First-principles data

Within r2SCAN, an In₃Au/amorphous HfO₂ stack (remark: a learned potential made the glass; this method failed a lab check: effective work function on HfO₂) is found to have an eWF of 4.00 eV.
hexagonal Ti(0001) deposited on hexagonal V₂AlC(0001) was studied in r2SCAN+rVV10, where its interfacial work of separation equals 5.33 J m-2, its smallest cross-interface atomic separation equals 2.72 Å and its ΔΦ (Ti relative to V₂AlC) equals -0.136 eV.